Simulation summary

Calculations on the gas-phase dissociation SiI(OMe)2 → Si(OMe)2 + I with r2SCAN-D4//ωB97X-D3(BJ) (remark: not checked against measurements) yield a ΔE_diss(0 K) of 1.63 eV. With ωB97M-V//ωB97X-D3(BJ), we obtain for the gas-phase dissociation Rh(allyl)(CO)2 → Rh(CO)2 + allyl (remark: not checked against measurements) a ΔE_diss(0 K) of 3.25 eV. Calculations on gas-phase As(SiH3)2 fragmentation yielding As(SiH3) and SiH3 with B2GP-PLYP-D3(BJ)//ωB97X-D3(BJ) (remark: not checked against measurements) yield a ΔE_diss(0 K) of 2.65 eV. Calculations on the gas-phase dissociation 1,3-C4H6 → CH2CHCHCH + H (parent molecule: 1,3-butadiene) with PBE0-D3(BJ)//ωB97X-D3(BJ) (remark: not checked against measurements) yield a ΔE_diss(0 K) of 4.61 eV. Calculations on the gas-phase dissociation PHMe2 → PHMe + CH3 with r2SCAN-D4//ωB97X-D3(BJ) (remark: not checked against measurements) yield a ΔE_diss(0 K) of 2.79 eV. With PBE0-D3(BJ)//ωB97X-D3(BJ), we obtain for the In(NH2)2 + H channel of gas-phase InH(NH2)2 dissociation (remark: not checked against measurements) a ΔE_diss(0 K) of 2.89 eV. Calculations on the gas-phase dissociation MoCl4(PMe3)2 → MoCl3(PMe3)2 + Cl with B2GP-PLYP-D3(BJ)//ωB97X-D3(BJ) (remark: not checked against measurements) yield a ΔE_diss(0 K) of 3.32 eV. Calculations on the gas-phase dissociation ZrCpH3 → ZrH3 + Cp with CCSD(T)//ωB97X-D3(BJ) (remark: not checked against measurements) yield a ΔE_diss(0 K) of 4.82 eV.